Simulation summary

According to r²SCAN, the (La_{Hf} + La_{Hf}) complex in baddeleyite-type HfO2 (remark: the host may rearrange around La_Hf–La_Hf(0)) has a metastable transition level ε(0/-1) measured from the VBM of 0.51 eV.

At the HSE level, Ca on Zr's site next to Ca on Zr's site in monoclinic ZrO2 (P21/c) shows a metastable transition level ε(-3/-4) measured from the VBM of 1.47 eV and a metastable transition level ε(-3/-4) measured down from the CBM of 3.74 eV.